When La3CrN5 (I4/mcm) is calculated with r2SCAN, the mean Bader charge (La) is 1.91 e, the mean Bader charge (Cr) is 1.74 e and the mean Bader charge (N) is -1.49 e. We ran r2SCAN on intermetallic Hf3Zr3PtBi2 (P-62m, No. 189) and found that its mean Bader charge (Hf) is 1.07 e, its mean Bader charge (Zr) is 1.00 e, its mean Bader charge (Pt) is -2.80 e and its mean Bader charge (Bi) is -1.71 e. When intermetallic RuRh9Pt2 (P4/mmm, No. 123) is calculated with r2SCAN, the mean Bader charge (Ru) is 0.24 e, the mean Bader charge (Rh) is 0.04 e and the mean Bader charge (Pt) is -0.32 e. We ran r2SCAN on intermetallic Li3Ac2InPb4 (P-4m2, No. 115) and found that its mean Bader charge (Li) is 0.85 e, its mean Bader charge (Ac) is 1.60 e, its mean Bader charge (In) is -0.15 e and its mean Bader charge (Pb) is -1.40 e. When cerium cobalt sulfide (Ce8CoS17) (C2/m, No. 12) is calculated with r2SCAN, the mean Bader charge (Ce) is 1.96 e, the mean Bader charge (Co) is 0.89 e and the mean Bader charge (S) is -0.97 e. When intermetallic Hf2MnFe (P4/mmm, No. 123) is calculated with r2SCAN, the mean Bader charge (Hf) is 1.08 e, the mean Bader charge (Mn) is -0.95 e and the mean Bader charge (Fe) is -1.22 e. When intermetallic Nb3PdAg (I4mm, No. 107) is calculated with r2SCAN, the mean Bader charge (Nb) is 0.43 e, the mean Bader charge (Pd) is -0.80 e and the mean Bader charge (Ag) is -0.48 e. When hafnium cobalt boride (Hf3Co5B2) (P4/mbm, No. 127) is calculated with r2SCAN, the mean Bader charge (Hf) is 1.59 e, the mean Bader charge (Co) is -0.69 e and the mean Bader charge (B) is -0.66 e. We ran r2SCAN on intermetallic CaTaNbIr2 (I-4m2, No. 119) and found that its mean Bader charge (Ca) is 1.41 e, its mean Bader charge (Ta) is 1.24 e, its mean Bader charge (Nb) is 1.21 e and its mean Bader charge (Ir) is -1.93 e. When RbHTe (Amm2, No. 38) is calculated with r2SCAN+rVV10, the mean Bader charge (Rb) is 0.79 e, the mean Bader charge (H) is -0.03 e and the mean Bader charge (Te) is -0.76 e. We ran r2SCAN+rVV10 on C8H4F6N4Zn (P6_4, No. 172) and found that its mean Bader charge (Zn) is 1.28 e, its mean Bader charge (C) is 0.96 e, its mean Bader charge (N) is -1.32 e, its mean Bader charge (H) is 0.09 e and its mean Bader charge (F) is -0.67 e. We ran r2SCAN on SrRhPdSnSb (P4/nmm, No. 129) and found that its mean Bader charge (Sr) is 1.42 e, its mean Bader charge (Rh) is -0.61 e, its mean Bader charge (Pd) is -0.96 e, its mean Bader charge (Sn) is 0.17 e and its mean Bader charge (Sb) is -0.02 e. When intermetallic Li4AgAl (Immm, No. 71) is calculated with r2SCAN, the mean Bader charge (Li) is 0.84 e, the mean Bader charge (Ag) is -2.07 e and the mean Bader charge (Al) is -1.29 e. When PdVTe2 (Pmna) is calculated with r2SCAN+rVV10, the mean Bader charge (Pd) is -0.52 e, the mean Bader charge (V) is 1.13 e and the mean Bader charge (Te) is -0.31 e. We ran r2SCAN on intermetallic MgHfZr2 (R3m, No. 160) and found that its mean Bader charge (Mg) is 0.99 e, its mean Bader charge (Hf) is 0.15 e and its mean Bader charge (Zr) is -0.55 e. When intermetallic Zr10AuBi6 (P-31m, No. 162) is calculated with r2SCAN, the mean Bader charge (Zr) is 1.08 e, the mean Bader charge (Au) is -1.86 e and the mean Bader charge (Bi) is -1.49 e.